DFT results

When one impact of a neutral 25 eV He atom on clean monoclinic HfO$_{2}$($\bar{1}$11) surface (θ = 0° from the surface normal, impact parameter b = 0.80 Å (O, depth 1.2 Å) and 1.59 Å (Hf, depth 1.2 Å), T$_{slab}$ = 0 K, depth = 0 at the topmost host atom, negative above) is calculated with r2SCAN molecular dynamics (remark: one trajectory, not a mean), the projectile depth at 0.4 fs is -2.07 angstrom, the projectile depth at 2.2 fs is -1.42 angstrom, the projectile depth at 4.1 fs is -0.77 angstrom, the projectile depth at 6 fs is -0.12 angstrom, the projectile depth at 8.1 fs is 0.51 angstrom and the projectile depth at 10.7 fs is 1.07 angstrom.

When one impact of a neutral 50 eV Ar atom on single layer of WSe$_{2}$ (incidence: normal, aim offset: 0.1 Å from center of widest top-layer gap, impact parameters: 1.81 Å (Se, top) and 1.94 Å (Se, top), slab: 0 K, depth origin: highest host atom (negative = above)) is calculated with r2SCAN molecular dynamics (remark: one trajectory, not a mean), the projectile depth at 23 fs is -0.19 angstrom, the projectile depth at 28.7 fs is 0.46 angstrom, the projectile depth at 40.7 fs is 1.75 angstrom, the projectile depth at 61.7 fs is 3.69 angstrom, the projectile depth at 80.5 fs is 5.65 angstrom and the projectile depth at 92.2 fs is 6.95 angstrom.

We ran r2SCAN molecular dynamics on one impact of a neutral 35 eV Ar atom on Si$_{0.5}$Ge$_{0.5}$(100)-2×1 passivated with one chlorine atom per dimer atom (perpendicular incidence, target point 0.1 Å from the highest Si, line 0.64 Å from Cl lying 1.9 Å above the top and 0.10 Å from Si lying at the top, substrate at 0 K, depth zero at the host's highest atom and negative above it) (remark: the slab is thin for this impact; one trajectory, not a mean) and found that its projectile depth at 1 fs is -5.56 angstrom, its projectile depth at 6 fs is -4.91 angstrom, its projectile depth at 11 fs is -4.26 angstrom, its projectile depth at 16.2 fs is -3.61 angstrom, its projectile depth at 22.6 fs is -3.00 angstrom and its projectile depth at 24.4 fs is -2.89 angstrom.

When one impact of a neutral 50 eV Ar atom on bare W(110) (incident at 55° from the normal, on a line that passes 1.28 Å from W at the top and 1.59 Å from W at the top, slab at 0 K, depths below the host's highest atom, negative above it) is calculated with r2SCAN molecular dynamics (remark: one trajectory, not a mean), the projectile depth at 0.8 fs is -4.23 angstrom, the projectile depth at 5 fs is -3.86 angstrom, the projectile depth at 9.2 fs is -3.49 angstrom, the projectile depth at 13.4 fs is -3.11 angstrom, the projectile depth at 17.6 fs is -2.74 angstrom and the projectile depth at 21.8 fs is -2.37 angstrom.